* Al3MoHf2 (P63/mmc), spin-orbit: if heavy: derived from Eliashberg theory (on r2SCAN's linear response, with PBEsol's spin-orbit correction) clean-limit depairing current density 8.57 MA/cm²
* Pb5Pd6Ba3 (Immm): derived from Eliashberg theory (on r2SCAN's linear response, with PBEsol's spin-orbit correction) clean-limit depairing current density 2.22 MA/cm²
* Pd2Te (Pnma): derived from Eliashberg theory (on r2SCAN's linear response, with PBEsol's spin-orbit correction) clean-limit depairing current density 4.2 MA/cm²
* Hf2N (Pnnm): derived from Eliashberg theory (on r2SCAN's linear response, with PBEsol's spin-orbit correction) clean-limit depairing current density 2.1 MA/cm²
* D1a Ni4W: derived from Eliashberg theory (on r2SCAN's linear response, with PBEsol's spin-orbit correction) clean-limit depairing current density 0.00 MA/cm²
* Hf2ScN3 (P-3m1): derived from Eliashberg theory (on r2SCAN's linear response, with PBEsol's spin-orbit correction) clean-limit depairing current density 44 MA/cm²
* ZrHfN2 (R-3m): derived from Eliashberg theory (on r2SCAN's linear response, with PBEsol's spin-orbit correction) clean-limit depairing current density 162.7 MA/cm²
* Sc5SbSe5 (Cm), spin-orbit: if heavy: derived from Eliashberg theory (on r2SCAN's linear response, with PBEsol's spin-orbit correction) clean-limit depairing current density 0.00 MA/cm²
* AlHf3N (Cmcm): derived from Eliashberg theory (on r2SCAN's linear response, with PBEsol's spin-orbit correction) clean-limit depairing current density 1.77 MA/cm²
* ThLa4SbTe4 (I4/m), spin-orbit: if heavy: derived from Eliashberg theory (on r2SCAN's linear response, with PBEsol's spin-orbit correction) clean-limit depairing current density 1.44 MA/cm²
* Mo8W (I4/mmm): derived from Eliashberg theory (on r2SCAN's linear response, with PBEsol's spin-orbit correction) clean-limit depairing current density 5.1 MA/cm²
* Ta3Te4 (P63/m): derived from Eliashberg theory (on r2SCAN's linear response, with PBEsol's spin-orbit correction) clean-limit depairing current density 7.3 MA/cm²
* Hf2CN (R-3m): derived from Eliashberg theory (on r2SCAN's linear response, with PBEsol's spin-orbit correction) clean-limit depairing current density 13.8 MA/cm²
* Sc3SbTe2 (R-3m), spin-orbit: if heavy: derived from Eliashberg theory (on r2SCAN's linear response, with PBEsol's spin-orbit correction) clean-limit depairing current density 0.00 MA/cm²
* ZrBi (Cmcm): derived from Eliashberg theory (on r2SCAN's linear response, with PBEsol's spin-orbit correction) clean-limit depairing current density 1.61 MA/cm²
* β-WB (Cmcm): derived from Eliashberg theory (on r2SCAN's linear response, with PBEsol's spin-orbit correction) clean-limit depairing current density 86.8 MA/cm²